Simulation summary

Cu₅Ge [No. 65], (100) surface, 3.6 Å film; HISS (remark: doubtful: it includes the strain energy of another functional's geometry); surface energy per unit area: 1.30 J/m^2